{"compound": "HfZr2V2N5", "space_group": "R-3m", "system": "neutral N vacancy (next to 3 Hf and 3 V), 40-atom cell, from the pure elements", "method": "MACE-MPA-0 (machine-learned potential)", "energy of formation [eV]": 2.50}
{"compound": "SnGeSi10", "space_group": "#156", "system": "neutral Ge-on-Si antisite (site 5 of 10), 48-site supercell, all Δμ = 0 relative to the elemental phases", "method": "WC", "remark": "doubtful: it includes the strain energy of another functional's geometry", "energy of formation [eV]": 0.01}
{"compound": "BaAuGa", "space_group": "#198", "system": "neutral missing Ba atom, 24-site supercell, all Δμ = 0 relative to the elemental phases", "method": "r2SCAN meta-GGA", "remark": "doubtful: it includes the strain energy of another functional's geometry", "energy of formation [eV]": 2.70}
{"compound": "V3Mo5", "space_group": "#229", "system": "neutral missing Mo atom (next to 8 Mo), in the molybdenum-rich limit, using a cell of 32 atoms", "method": "DFT (PBEsol)", "remark": "doubtful: the cell, or its vacuum, may be too small for this result", "energy of formation [eV]": 3.65}
{"compound": "Ti2NbAl9", "space_group": "I4/mmm", "system": "neutral Nb-on-Ti antisite, 48-atom cell, from the pure elements", "method": "PET-MAD-S 1.6 (machine-learned potential)", "energy of formation [eV]": -0.11}
{"compound": "Sc4TiAs5", "space_group": "#87", "system": "neutral missing Sc atom, 40-site supercell, all Δμ = 0 relative to the elemental phases", "method": "DFT-LDA", "remark": "doubtful: it includes the strain energy of another functional's geometry", "energy of formation [eV]": 4.63}
{"compound": "IrCoPbO6", "space_group": "#149", "system": "neutral O self-interstitial, 27-site supercell, all Δμ = 0 relative to the elemental phases", "method": "r2SCAN meta-GGA", "energy of formation [eV]": 1.22}
{"compound": "Sc5Ir6Sn", "space_group": "C2/m", "system": "neutral Ir-on-Sc antisite (site 2 of 3), 24-atom cell, from the pure elements", "method": "DFT (PBEsol)", "energy of formation [eV]": 3.23}
{"compound": "CaTiIr2Ge", "space_group": "#119", "system": "neutral missing Ti atom, 25-site supercell, all Δμ = 0 relative to the elemental phases", "method": "DFT (PBEsol)", "energy of formation [eV]": 2.76}
{"compound": "TiCo2Se3", "space_group": "#11", "system": "neutral missing Se atom (next to 2 Co and 2 Ti), 24-site supercell, all Δμ = 0 relative to the elemental phases", "method": "r2SCAN+rVV10", "energy of formation [eV]": 3.84}
{"compound": "potassium hexafluoroosmate(V)", "space_group": "#148", "system": "neutral missing F atom, 24-site supercell, all Δμ = 0 relative to the elemental phases", "method": "r2SCAN meta-GGA", "remark": "doubtful", "energy of formation [eV]": 4.50}
{"compound": "In5Ga2P3Sb4", "space_group": "#8", "system": "neutral missing Ga atom (site 2 of 2), 42-site supercell, all Δμ = 0 relative to the elemental phases", "method": "DFT-LDA", "remark": "doubtful: it includes the strain energy of another functional's geometry", "energy of formation [eV]": 1.71}
{"compound": "K2HfPoO6", "space_group": "Fm-3m", "system": "neutral K vacancy, 30-atom cell, from the pure elements", "method": "r2SCAN+D3(BJ)", "energy of formation [eV]": 5.51}
{"compound": "H4CoO2Br2", "space_group": "#12", "system": "neutral Kr interstitial, 27-site supercell, all Δμ = 0 relative to the elemental phases", "method": "DFT-LDA", "remark": "doubtful: it includes the strain energy of another functional's geometry", "energy of formation [eV]": 0.97}
{"compound": "ScVO3", "space_group": "#62", "system": "neutral missing vanadium atom, 40-site supercell, all Δμ = 0 relative to the elemental phases", "method": "r2SCAN meta-GGA", "energy of formation [eV]": 3.36}
{"compound": "W3Ni2N", "space_group": "#213", "system": "neutral missing W atom, 24-site supercell, all Δμ = 0 relative to the elemental phases", "method": "DFT (PBEsol)", "energy of formation [eV]": 2.40}
{"compound": "Ag5Al3", "space_group": "#8", "system": "neutral missing Ag atom (site 1 of 4), in the silver-rich limit, using a cell of 32 atoms", "method": "r2SCAN meta-GGA", "energy of formation [eV]": 0.61}
{"compound": "Pt3S2Se2Te2", "space_group": "#156", "system": "neutral missing S atom (site 1 of 2), 36-site supercell, all Δμ = 0 relative to the elemental phases", "method": "HSE06+D3(BJ)", "remark": "doubtful: it includes the strain energy of another functional's geometry", "energy of formation [eV]": 2.06}
{"compound": "SrHfO3", "space_group": "R-3", "system": "neutral Li interstitial, 30-atom cell, from the pure elements", "method": "r2SCAN meta-GGA", "energy of formation [eV]": 1.01}
{"compound": "CaAl2Si2", "space_group": "#194", "system": "neutral missing Ca atom, 30-site supercell, all Δμ = 0 relative to the elemental phases", "method": "HSE06 hybrid DFT", "remark": "doubtful: it includes the strain energy of another functional's geometry", "energy of formation [eV]": 3.22}
{"compound": "GeSi3", "space_group": "#59", "system": "neutral Si-on-Ge antisite, in the silicon-rich limit, using a cell of 32 atoms", "method": "PET-MAD-S 1.6 (machine-learned potential)", "energy of formation [eV]": 0.00}
{"compound": "SnSi11", "space_group": "P31m", "system": "neutral Si vacancy (site 5 of 5), 36-atom cell, Si-rich", "method": "optPBE-vdW", "remark": "doubtful: it includes the strain energy of another functional's geometry", "energy of formation [eV]": 3.10}
{"compound": "KTO", "space_group": "#12", "system": "neutral missing K atom, 30-site supercell, all Δμ = 0 relative to the elemental phases", "method": "r2SCAN meta-GGA", "energy of formation [eV]": 4.51}
{"compound": "CaPt3Al2", "space_group": "#191", "system": "neutral missing Al atom, 36-site supercell, all Δμ = 0 relative to the elemental phases", "method": "DFT (PBEsol)", "energy of formation [eV]": 2.57}
{"compound": "Cd5Se4Te", "space_group": "I-4", "system": "neutral Se vacancy, 30-atom cell, from the pure elements", "method": "BEEF-vdW", "remark": "doubtful: it includes the strain energy of another functional's geometry", "energy of formation [eV]": 2.03}
{"compound": "Sc3Ag3InSe8", "space_group": "#166", "system": "neutral Sc self-interstitial, 30-site supercell, all Δμ = 0 relative to the elemental phases", "method": "DFT (PBEsol)", "energy of formation [eV]": -4.02}
{"compound": "Cd5S2Se2Te", "space_group": "#1", "system": "neutral Cu interstitial, 30-site supercell, all Δμ = 0 relative to the elemental phases", "method": "HSE06 hybrid DFT", "remark": "doubtful: it includes the strain energy of another functional's geometry", "energy of formation [eV]": 1.81}
{"compound": "ZnP2O4H4", "space_group": "Pmma", "system": "neutral H vacancy (site 1 of 2), 44-atom cell, from the pure elements", "method": "PET-OMat-S+D3(BJ) (machine-learned potential)", "energy of formation [eV]": 1.69}
{"compound": "Sr2MgIr3Sb4", "space_group": "#115", "system": "neutral missing Sr atom, 30-site supercell, all Δμ = 0 relative to the elemental phases", "method": "rev-vdW-DF2", "remark": "doubtful: it includes the strain energy of another functional's geometry", "energy of formation [eV]": 3.43}
{"compound": "La5Pd2Ga", "space_group": "#69", "system": "neutral missing Ga atom, 32-site supercell, all Δμ = 0 relative to the elemental phases", "method": "HSE06 hybrid DFT", "remark": "doubtful: it includes the strain energy of another functional's geometry", "energy of formation [eV]": 2.14}
{"compound": "LiSc2BiO6", "space_group": "R3", "system": "neutral Sc vacancy (site 2 of 2), 40-atom cell, from the pure elements", "method": "HSE06 hybrid DFT", "energy of formation [eV]": 13.33}
{"compound": "MgAu2Bi", "space_group": "P4/mmm", "system": "neutral Mg-on-Au antisite, 32-atom cell, from the pure elements", "method": "r2SCAN+SOC", "remark": "doubtful: it includes the strain energy of another functional's geometry", "energy of formation [eV]": -0.05}